DFT results

GGA-PBEsol predicts that a rock salt sodium hydride(001) slab (7.2 Å film) has an ionization potential (IP) of 4.11 eV. GGA-PBEsol gives a neutral vacant Ga site (VGa) (site 2 of 3) in Al₃Ga₃N₅P [Pm] (24-atom cell, from the pure elements) a formation enthalpy of 2.15 eV. HISS predicts that a RuZnZr₂(110) slab [P4/mmm] (11.5 Å film) has a density of states within about 0.2 eV of the Fermi energy of 0.392 states/eV per atom. r2SCAN+rVV10 predicts that a neutral vacant Sn site (VSn) (site 3 of 3) in AuCu₆Sn₅ [P6̄m2] (36-atom cell, from the pure elements) has a formation enthalpy of 1.74 eV. HISS gives the (010) surface of In2S3 [Fddd] (5.4 Å film) an ionization potential (IP) of 7.41 eV. AM05 predicts that neutral antisite In on the As sublattice (InAs) (site 2 of 4) in AlAs₂In₂P [P3m1] (48-atom cell) (remark: doubtful) has a net μ_spin per cell of 0.083 μ_B. GGA-PBEsol gives CrRu₃ [P6₃/mmc] a volume per atom of 12.8 A^3/atom. HSEsol predicts that an Ag₂AlPd₂(110) slab [I4/mmm] (6.1 Å film) has a WF of 4.45 eV. r²SCAN gives an Ag₂O₄SiZn(100) slab [I4̄] (12.4 Å film) an avg. NN distance r_NN of 1.829 angstrom, a geometric slab thickness excluding atomic radii of 11.57 angstrom and a shortest interatomic distance of 1.613 angstrom. GGA-PBEsol predicts that Pd incorporated on the Cu sublattice (PdCu) in CuMoNbW [F4̄3m] (1 in 8) has a substitutional energy of -0.56 eV. HSE predicts that Ge₃Si₁₂Sn [P1] (remark: doubtful: the cell isn't fully relaxed) has a theoretical widest DOS gap near the Fermi level E_F of 0.501 eV and a theoretical highest occupied to lowest unoccupied eigenvalue gap of 0.501 eV. PET-OMAD-S (machine-learned potential) gives Ag substituting for W in β-WB [Cmcm] (1 in 14) a substitutional energy of 2.87 eV. DFT-LDA predicts that a FeNi₅(010) slab [Cmmm] (20.8 Å film) has a total magnetic moment per atom of 0.97 μB per atom. r²SCAN gives Co₄Hf₃Ir₄Sc₄Zr [P4̄3m] (remark: doubtful: a missing or small moment may come from starting with too little spin, or none) a density of states within about 0.4 eV of the Fermi energy of 0.723 states/eV per atom. r2SCAN+rVV10 predicts that a neutral vacant Se site (VSe) (next to 2 Ba, 1 Ca and 3 Sr) in BaCaSe₄Sr₂ [P2/m] (32-atom cell, from the pure elements) (remark: doubtful: it includes the strain energy of another functional's geometry) has a formation enthalpy of 5.13 eV. HSE06+D3(BJ) predicts that As substituting for Se in NbW3S6Se2 [Imm2] (1 in 4) has a substitutional energy of 1.87 eV.